First-principles data

With HSE12s, we obtain for rhombohedral CsRbHCl(11-20) surface in R3m (slab thickness = 4.5 Å) a valence band maximum below the vacuum level of 4.37 eV.
With HISS, we obtain for a sheet of HPbOI in C2/m (2 layers) a valence band maximum below the vacuum level of 6.48 eV.
Calculations on the (010) surface of Ga3NP2 in Imm2 (5.5 Å film) with DFT-LDA yield a valence band maximum below the vacuum level of 5.72 eV.
Calculations on the (010) surface of Bi2SSe2 in Pnma (4.1 Å film) with HSE12 yield a valence band maximum below the vacuum level of 6.49 eV.
Calculations on trigonal KNaTeBr6(11-20) surface in P312 (slab thickness = 14.7 Å) with EV93 yield a valence band maximum below the vacuum level of 5.75 eV.
Calculations on orthorhombic Ca2SnS4(100) surface in Pbam (slab thickness = 17.6 Å) with r2SCAN meta-GGA yield a valence band maximum below the vacuum level of 5.60 eV.
Calculations on hexagonal CuZnAs(11-20) surface in P63mc (slab thickness = 8.2 Å) with DFT (PBEsol) yield a valence band maximum below the vacuum level of 4.56 eV.
Calculations on trigonal Rb2KAt3(11-20) surface in P-3m1 (slab thickness = 7.8 Å) with DFT (PBEsol) yield a valence band maximum below the vacuum level of 4.92 eV.
Calculations on tetragonal ordered In0.5Ga0.5As(100) surface in P-4m2 (slab thickness = 10.4 Å) with HSE06 hybrid DFT yield a valence band maximum below the vacuum level of 5.20 eV.
Calculations on monoclinic YScTe3(010) surface in P21/m (slab thickness = 6.3 Å) with HSE06 hybrid DFT yield a valence band maximum below the vacuum level of 5.49 eV.
Calculations on a sheet of PtSSe in Cm (1 layer) with r2SCAN+D3(BJ) (remark: doubtful) yield a valence band maximum below the vacuum level of 6.64 eV.
Calculations on orthorhombic In3Al2PAs4(100) surface in Imm2 (slab thickness = 6.2 Å) with r2SCAN meta-GGA yield a valence band maximum below the vacuum level of 5.29 eV.
With DFT-LDA, we obtain for monoclinic Ca2Ni3O8(110) surface in C2/m (slab thickness = 5.0 Å) a valence band maximum below the vacuum level of 5.21 eV.
Calculations on rhombohedral InGa2BAs4(11-20) surface in R3m (slab thickness = 9.8 Å) with DFT (PBEsol) yield a valence band maximum below the vacuum level of 4.75 eV.
Calculations on the (110) surface of chalcopyrite CuGaTe2 in I-42d (4.2 Å film) with DFT (PBEsol) yield a valence band maximum below the vacuum level of 5.03 eV.
With optPBE-vdW, we obtain for triclinic In2Al2AsSb3(010) surface in P1 (slab thickness = 4.4 Å) a valence band maximum below the vacuum level of 5.18 eV.
Calculations on monoclinic CsAuSe3(010) surface in C2/c (slab thickness = 13.1 Å) with DFT (PBEsol) yield a valence band maximum below the vacuum level of 5.08 eV.
Calculations on the (11-20) surface of KLi2AcBi2 in P-3m1 (4.9 Å film) with r2SCAN meta-GGA yield a valence band maximum below the vacuum level of 3.43 eV.
Calculations on a (100) film of Sr2In2O5 (about 14 Å thick (on the ordered crystal's own axes)) with r2SCAN meta-GGA yield a valence band maximum below the vacuum level of 4.15 eV.
Calculations on tetragonal RbSrSb(100) surface in P4/nmm (slab thickness = 8.4 Å) with TASK yield a valence band maximum below the vacuum level of 3.04 eV.
Calculations on monoclinic Bi3SbTe6(010) surface in P21/m (slab thickness = 8.6 Å) with HISS yield a valence band maximum below the vacuum level of 5.39 eV.
Calculations on a freestanding sheet of SbSeO with mBEEF yield a valence band maximum below the vacuum level of 5.33 eV.
With DFT (PBEsol), we obtain for the (100) surface of Cd4SnSe5 in I4/mmm (4.0 Å film) a valence band maximum below the vacuum level of 5.21 eV.
Calculations on a freestanding sheet of monoclinic PdGeSe4 in P2/m (1 ML) with vdW-DF-cx yield a valence band maximum below the vacuum level of 5.66 eV.